r2SCAN+rVV10 with PBEsol's Born charges and ε∞ gives perovskite BaTiO3 with 1 Mg_Ti and 1 W_Ti substitutions in 8 formula units (lowest arrangement found, stress-free, space group Cm, pseudocubic axes a ≤ b ≤ c, single domain at 0 K and fixed strain) (remark: this method missed its lab check; seems to include a switch that may be irreversible; the cell is polar, so this may be a frozen ferroelectric's response) a b-axis relative permittivity between −1 and +1 MV/cm of 128, a b-axis induced polarization at E = 1 MV/cm (stiffer bias polarity) of 5.10 μC cm⁻², an ESD at 1 MV/cm along b (stiffer bias polarity) of 2.28 J/cm³, an induced polarisation along the b axis at 1 MV/cm (softer polarity) of 17.45 μC cm⁻² and an ESD at 1 MV/cm along b (softer bias polarity) of 5.76 J/cm³.

LDA predicts that Sr-site-substituted SrTiO3 in the perovskite structure (1 Pb per 8 f.u.) (stress-free, space group R3, pseudocubic axes a ≤ b ≤ c, single domain at 0 K and fixed strain) (remark: the same calculation in r2SCAN+rVV10 missed its lab check; seems to include a switch that may be irreversible; the cell is polar, so this may be a frozen ferroelectric's response; omits the quantum motion that keeps real SrTiO3 non-polar) has an effective k value along c over ±1 MV/cm of 255, a P(1 MV/cm) − P(0) along c in the stiffer sense of 12.47 μC cm⁻², a stored energy density at 1 MV/cm along c (stiffer field polarity) of 5.05 J/cm³, a P_ind (1 MV/cm, c axis, softer polarity) of 32.57 μC cm⁻² and a U_stored (E = 1 MV/cm, E ∥ c, softer polarity) of 5.02 J/cm³.

GGA-PBEsol gives anatase TiO2 with 2 Mg for Ti and 4 Sb for Ti in 12 formula units (lowest arrangement found, stress-free, space group P-1, the ideal anatase cell's axes a ≤ b, single domain at 0 K and fixed strain) (remark: the same calculation in r2SCAN+rVV10 missed its lab check) a b-axis relative permittivity between −1 and +1 MV/cm of 35.2, a field-induced polarization along b at 1 MV/cm of 3.03 μC cm⁻² and a charged energy density for a b-axis field of 1 MV/cm of 1.49 J/cm³.

LDA gives a rocksalt-structured MgO/ZnO superlattice with (001) interfaces (2 and 1 cation planes in turn, stress-free, space group I4/mmm, pseudocubic axes a ≤ b, single domain at 0 K and fixed strain) (remark: not checked against measurements; r2SCAN+rVV10 misses the rise in permittivity seen in real (Be,Mg)O films) an effective dielectric permittivity across the layers for a field swing of ±1 MV/cm of 12.3, an out-of-plane ΔP at E = 1 MV/cm of 1.00 μC cm⁻² and a capacitive energy density with an electric field of 1 MV/cm across the layers of 0.50 J/cm³.

LDA gives BaTiO3 perovskite, 2 Ba replaced by K and 2 Ti replaced by Ta, 8 formula units (one quasi-random cell, stress-free, space group Cm, pseudocubic axes a ≤ b ≤ c, single domain at 0 K and fixed strain) (remark: the same calculation in r2SCAN+rVV10 missed its lab check; seems to include a switch that may be irreversible; the cell is polar, so this may be a frozen ferroelectric's response) a b-axis relative permittivity between −1 and +1 MV/cm of 179, a b-axis induced polarization at E = 1 MV/cm (stiffer bias polarity) of 5.62 μC cm⁻², an ESD at 1 MV/cm along b (stiffer bias polarity) of 2.67 J/cm³, an induced polarisation along the b axis at 1 MV/cm (softer polarity) of 25.92 μC cm⁻² and an ESD at 1 MV/cm along b (softer bias polarity) of 9.24 J/cm³.

LDA gives a (001) superlattice of anatase TiO2 and SiO2 (2 and 1 cation planes in turn, stress-free, space group C2/c, the ideal anatase cell's axes a ≤ b, single domain at 0 K and fixed strain) (remark: the same calculation in r2SCAN+rVV10 missed its lab check) an effective dielectric permittivity across the layers for a field swing of ±1 MV/cm of 12.8, an out-of-plane ΔP at E = 1 MV/cm of 1.04 μC cm⁻² and a capacitive energy density with an electric field of 1 MV/cm across the layers of 0.52 J/cm³.

r2SCAN+rVV10 with PBEsol's Born charges and ε∞ gives rock-salt MgO with 2 Hf for Mg and 2 Mg vacancies in 16 formula units (lowest arrangement found, stress-free, space group C2/m, pseudocubic axes a ≤ b ≤ c, single domain at 0 K and fixed strain) (remark: not checked against measurements; r2SCAN+rVV10 misses the rise in permittivity seen in real (Be,Mg)O films) an effective k value along c over ±1 MV/cm of 13.1, an electric-field-induced polarisation in the c direction at 1 MV/cm of 1.07 μC cm⁻² and an ESD at 1 MV/cm along c of 0.53 J/cm³.

GGA-PBEsol gives La/Al co-substituted Sr5Ti4O13 (Ruddlesden-Popper phase, 2 La replacing Sr and 2 Al replacing Ti in 2 f.u.) (lowest arrangement found, stress-free, space group P-1, the ideal Ruddlesden-Popper cell's axes a ≤ b, single domain at 0 K and fixed strain) (remark: the same calculation in r2SCAN+rVV10 missed its lab check; its symmetry isn't settled) an a-axis relative permittivity between −1 and +1 MV/cm of 70.2, an induced polarization P_ind (1 MV/cm, E ∥ a) of 6.13 μC cm⁻² and an a-axis stored energy density U at 1 MV/cm of 2.99 J/cm³.

GGA-PBEsol gives Ta-site-substituted KTaO3 in the perovskite structure (1 Nb per 8 f.u.) (stress-free, space group R3m, pseudocubic axes a ≤ b ≤ c, single domain at 0 K and fixed strain) (remark: the same calculation in r2SCAN+rVV10 missed its lab check; functionals disagree on whether it's polar; the soft mode is very sensitive to the pseudopotentials; seems to include a switch that may be irreversible; the cell is polar, so this may be a frozen ferroelectric's response) an effective k value along c over ±1 MV/cm of 176, a P(1 MV/cm) − P(0) along c in the stiffer sense of 10.54 μC cm⁻², a stored energy density at 1 MV/cm along c (stiffer field polarity) of 4.07 J/cm³, a P_ind (1 MV/cm, c axis, softer polarity) of 20.50 μC cm⁻² and a U_stored (E = 1 MV/cm, E ∥ c, softer polarity) of 3.98 J/cm³.

LDA gives a rock-salt MgO supercell with 1 of its 16 Mg atoms replaced by Zn (stress-free, space group Im-3m, pseudocubic axes a ≤ b ≤ c, single domain at 0 K and fixed strain) (remark: not checked against measurements; r2SCAN+rVV10 misses the rise in permittivity seen in real (Be,Mg)O films) an effective k value along c over ±1 MV/cm of 9.96, an electric-field-induced polarisation in the c direction at 1 MV/cm of 0.79 μC cm⁻² and an ESD at 1 MV/cm along c of 0.40 J/cm³.

LDA predicts that a rock-salt CaO supercell with 8 of its 16 Ca atoms replaced by Ba (one quasi-random cell, stress-free, space group P1, pseudocubic axes a ≤ b ≤ c, single domain at 0 K and fixed strain) (remark: not checked against measurements) has a b-axis relative permittivity between −1 and +1 MV/cm of 32.0, a b-axis induced polarization at E = 1 MV/cm (stiffer bias polarity) of 2.30 μC cm⁻², an ESD at 1 MV/cm along b (stiffer bias polarity) of 1.12 J/cm³, an induced polarisation along the b axis at 1 MV/cm (softer polarity) of 3.19 μC cm⁻² and an ESD at 1 MV/cm along b (softer bias polarity) of 1.76 J/cm³.

r2SCAN+rVV10 with PBEsol's Born charges and ε∞ predicts that rutile TiO2 with 2 La for Ti and 2 interstitial Li in 8 formula units (lowest arrangement found, stress-free, space group P1, the ideal rutile cell's axes a ≤ b, single domain at 0 K and fixed strain) (remark: this method missed its lab check; the rutile cell is partly reconstructed; another form of the cell is lower in this method; undoped rutile TiO2 comes out much too soft) has an a-axis relative permittivity between −1 and +1 MV/cm of 23.2, an induced polarization along the a axis at 1 MV/cm for the stiffer field polarity of 1.96 μC cm⁻², an a-axis stored energy density U at 1 MV/cm for the stiffer polarity of 0.98 J/cm³, an induced polarization along the a axis at 1 MV/cm for the softer field polarity of 1.97 μC cm⁻² and an a-axis stored energy density U at 1 MV/cm for the softer polarity of 0.98 J/cm³.

LDA gives defective SrZrO3 in the perovskite structure with 1 O vacancy and 2 Zr-site Sc per 8 f.u. (lowest arrangement found, stress-free, space group Pm, pseudocubic axes a ≤ b ≤ c, single domain at 0 K and fixed strain) (remark: not checked against measurements) an a-axis relative permittivity between −1 and +1 MV/cm of 30.4, an induced polarization P_ind (1 MV/cm, E ∥ a) of 2.60 μC cm⁻² and an a-axis stored energy density U at 1 MV/cm of 1.29 J/cm³.

r2SCAN+rVV10 with PBEsol's Born charges and ε∞ predicts that potassium-substituted perovskite SrHfO3 with 1 O vacancy, 2 K for Sr per 8 formula units (lowest arrangement found, stress-free, space group Pm, pseudocubic axes a ≤ b ≤ c, single domain at 0 K and fixed strain) (remark: not checked against measurements) has an a-axis relative permittivity between −1 and +1 MV/cm of 26.3, an induced polarization along the a axis at 1 MV/cm for the stiffer field polarity of 2.22 μC cm⁻², an a-axis stored energy density U at 1 MV/cm for the stiffer polarity of 1.10 J/cm³, an induced polarization along the a axis at 1 MV/cm for the softer field polarity of 2.26 μC cm⁻² and an a-axis stored energy density U at 1 MV/cm for the softer polarity of 1.13 J/cm³.

GGA-PBEsol gives perovskite BaZrO3 with 1 Mg for Zr and 2 Nb for Zr in 8 formula units (lowest arrangement found, stress-free, space group P4/m, pseudocubic axes a ≤ b ≤ c, single domain at 0 K and fixed strain) (remark: not checked against measurements) an effective k value along c over ±1 MV/cm of 67.6, an electric-field-induced polarisation in the c direction at 1 MV/cm of 5.90 μC cm⁻² and an ESD at 1 MV/cm along c of 2.89 J/cm³.

r2SCAN+rVV10 with PBEsol's Born charges and ε∞ predicts that La/Al co-substituted Sr5Ti4O13 (Ruddlesden-Popper phase, 1 La replacing Sr and 1 Al replacing Ti in 2 f.u.) (lowest arrangement found, stress-free, space group C2, the ideal Ruddlesden-Popper cell's axes a ≤ b, single domain at 0 K and fixed strain) (remark: this method missed its lab check; functionals disagree on whether it's polar; the cell is polar, so this may be a frozen ferroelectric's response) has an a-axis relative permittivity between −1 and +1 MV/cm of 114, an induced polarization P_ind (1 MV/cm, E ∥ a) of 9.98 μC cm⁻² and an a-axis stored energy density U at 1 MV/cm of 4.06 J/cm³.

GGA-PBEsol predicts that a (001) TiO2/ZrO2 SL (anatase) (2 and 1 cation planes in turn, stress-free, space group C2/c, the ideal anatase cell's axes a ≤ b, single domain at 0 K and fixed strain) (remark: the same calculation in r2SCAN+rVV10 missed its lab check) has an effective dielectric permittivity across the layers for a field swing of ±1 MV/cm of 22.9, an out-of-plane ΔP at E = 1 MV/cm of 1.94 μC cm⁻² and a capacitive energy density with an electric field of 1 MV/cm across the layers of 0.96 J/cm³.

LDA gives Ga-substituted perovskite BaZrO3 (1 Ga_Zr + 1 H_i per 8 f.u.) (lowest arrangement found, stress-free, space group P1, pseudocubic axes a ≤ b ≤ c, single domain at 0 K and fixed strain) (remark: not checked against measurements) an effective k value along c over ±1 MV/cm of 48.6, a P(1 MV/cm) − P(0) along c in the stiffer sense of 4.05 μC cm⁻², a stored energy density at 1 MV/cm along c (stiffer field polarity) of 2.01 J/cm³, a P_ind (1 MV/cm, c axis, softer polarity) of 4.38 μC cm⁻² and a U_stored (E = 1 MV/cm, E ∥ c, softer polarity) of 2.23 J/cm³.

LDA gives a superlattice of alternating (110) layers of perovskite BaTiO3 and BaZrO3 (3 and 1 cation planes in turn, stress-free, space group Pmm2, pseudocubic axes a ≤ b, single domain at 0 K and fixed strain) (remark: the same calculation in r2SCAN+rVV10 missed its lab check; the cell is polar, so this may be a frozen ferroelectric's response) an effective dielectric permittivity across the layers for a field swing of ±1 MV/cm of 110, an out-of-plane ΔP at E = 1 MV/cm of 9.69 μC cm⁻² and a capacitive energy density with an electric field of 1 MV/cm across the layers of 4.64 J/cm³.

GGA-PBEsol gives NaTaO3 crystallized in a perovskite lattice ((110) film at +2% biaxial strain, space group Pna21, pseudocubic axes a ≤ b, single domain at 0 K and fixed strain) (remark: the same calculation in r2SCAN+rVV10 missed its lab check; functionals disagree on how polar it is; the cell is polar, so this may be a frozen ferroelectric's response; the soft mode is very sensitive to the pseudopotentials) a ΔD/(ε0 ΔE) normal to the film between E = ±1 MV/cm of 117, a through-thickness polarization induced by a 1 MV/cm field of 10.26 μC cm⁻² and an electrostatic energy density stored at 1 MV/cm along the film normal of 4.93 J/cm³.

r2SCAN+rVV10 with PBEsol's Born charges and ε∞ predicts that a periodic (101) heterostructure of rutile-structured TiO2 and GeO2 (2 and 2 cation planes in turn, stress-free, space group P21/c, the ideal rutile cell's axes, single domain at 0 K and fixed strain) (remark: this method missed its lab check; undoped rutile TiO2 comes out much too soft) has an effective dielectric permittivity across the layers for a field swing of ±1 MV/cm of 23.5, an out-of-plane ΔP at E = 1 MV/cm of 1.99 μC cm⁻² and a capacitive energy density with an electric field of 1 MV/cm across the layers of 0.99 J/cm³.

GGA-PBEsol predicts that rutile TiO2 with 1 In for Ti and 1 P for Ti in 16 formula units (lowest arrangement found, stress-free, space group Cm, the ideal rutile cell's axes a ≤ b, single domain at 0 K and fixed strain) (remark: the same calculation in r2SCAN+rVV10 missed its lab check; the cell is polar, so this may be a frozen ferroelectric's response; undoped rutile TiO2 comes out much too soft) has an effective k value along c over ±1 MV/cm of 169, a P(1 MV/cm) − P(0) along c in the stiffer sense of 14.04 μC cm⁻², a stored energy density at 1 MV/cm along c (stiffer field polarity) of 6.65 J/cm³, a P_ind (1 MV/cm, c axis, softer polarity) of 15.78 μC cm⁻² and a U_stored (E = 1 MV/cm, E ∥ c, softer polarity) of 7.96 J/cm³.

LDA gives TiO2 in the rutile structure with Ti partially replaced by Ga and Mo (2 and 1, respectively, in 16 formula units) (lowest arrangement found, stress-free, space group Fmm2, the ideal rutile cell's axes a ≤ b, single domain at 0 K and fixed strain) (remark: the same calculation in r2SCAN+rVV10 missed its lab check; functionals disagree on whether it's polar; the cell is polar, so this may be a frozen ferroelectric's response; undoped rutile TiO2 comes out much too soft) an effective k value along c over ±1 MV/cm of 185, a P(1 MV/cm) − P(0) along c in the stiffer sense of 15.44 μC cm⁻², a stored energy density at 1 MV/cm along c (stiffer field polarity) of 7.12 J/cm³, a P_ind (1 MV/cm, c axis, softer polarity) of 17.12 μC cm⁻² and a U_stored (E = 1 MV/cm, E ∥ c, softer polarity) of 8.08 J/cm³.

GGA-PBEsol predicts that the Ruddlesden-Popper phase Ba4Hf3O10 ((001) film at -2% biaxial strain, space group Cmce, the ideal Ruddlesden-Popper cell's axes a ≤ b, single domain at 0 K and fixed strain) (remark: not checked against measurements) has a ΔD/(ε0 ΔE) normal to the film between E = ±1 MV/cm of 28.7, a through-thickness polarization induced by a 1 MV/cm field of 2.45 μC cm⁻² and an electrostatic energy density stored at 1 MV/cm along the film normal of 1.23 J/cm³.